Computed values

Formula, Symmetry, System, measured, Method, Theoretical min. direct gap [eV]
Cs2PbZnBr6, Pmm2, at 3 GPa, -, HSE06@PBE, 2.711
TiGeO4, "F-43m, No. 216", at 3 GPa, -, WC, 4.720
Cd3Mg3S5Te, P3m1, +4.5% shear strain between [0001] and [1-100], -, DFT (PBEsol), 0.172
ZnScAlO4, Imma, -, -, hybrid DFT (HSE06), 5.174
galena (lead sulfide), -, -1.2% uniaxial strain along [001], "unstrained PbS (rocksalt, Fm-3m): smallest direct gap 0.41 eV (300 K, direct)", GW (G₀W₀@PBE), 0.543
NbTaNa2O6, "R3, No. 146", -, -, TPSS, 2.738
SnMoS4, P-6m2, -, -, DFT (r2SCAN), 1.198
GeSi5N8, "Pm, No. 6", -, -, rev-vdW-DF2, 4.179
tetragonal PbTiO3, P4mm, -, -, GW (G₀W₀@LDA), 4.049
Pb4S3Se, -, 2D form, -, hybrid DFT (HSE06), 1.422
SnGeSiO6, "P2, No. 3", -, -, HSE06@PBE, 4.556
C, Fd-3m, +0.5% biaxial strain in the (111) plane, "unstrained C (diamond, Fd-3m): smallest direct gap 7.4 eV (single crystal, 300 K, type IIa, optical)", GW (G₀W₀@PBE), 7.340